| crystal | symmetry | system | method | result | experiment |
|---|---|---|---|---|---|
| Ca2Na2O6 | No. 199 | - | hybrid DFT (HSE06) | computed smallest direct gap 5.30 eV | - |
| TlAsS2 | P-1 | no spin | r2SCAN+rVV10 | computed smallest direct gap 1.42 eV | TlAsS2 (lorandite, P21/c): band gap = 1.8 eV |
| KPtGe | P213 | - | DFT (r2SCAN) | magnetization M 0.00 μB per atom | - |
| Cs2Se (cesium selenide) | No. 164 | - | r2SCAN+rVV10 | E_form -1.19 eV atom⁻¹ | - |
| Hf3Ta2O11 (hafnium tantalum oxide) | No. 52 | - | hybrid DFT (HSE06) | volume 12.2 Å³/atom | - |
| calcite-type CCoO3 | - | - | r2SCAN+U | density 4.22 g/cm^3; signed distance to the hull of all other phases (positive above) -152 meV/atom | density = 4.13 g/cm³ (288 to 298 K) |
| Pb2AlBr7 (lead aluminum bromide) | No. 1 | - | r2SCAN+rVV10 | computed energy gap 3.61 eV | - |
| RuP4 (ruthenium phosphide) | No. 15 | - | hybrid DFT (HSE06) | computed smallest direct gap 2.02 eV | RuP4 (r, CdP4 type, P21/c): band gap = 0.38 eV (powder, 300 to 500 K, thermal gap, twice the resistivity activation energy, resistivity vs temperature) |
| Cl2TeTh | No. 62 | - | DFT (r2SCAN) | volume 32.2 Å³/atom | - |
| HoAgSe2 (holmium silver selenide) | No. 10 | - | DFT (r2SCAN) | E_form -1.41 eV atom⁻¹ | - |
| KNaThF6 (potassium sodium thorium fluoride) | No. 147 | - | DFT (r2SCAN) | density 5.03 g/cm^3; signed distance to the hull of all other phases (positive above) -7 meV/atom; energy of cohesion 5.33 eV atom⁻¹ | density = 4.985 g/cm³ (direct density measurement) |
| BrCl5V3 | No. 8 | - | DFT (r2SCAN) | E_form -1.58 eV atom⁻¹ | - |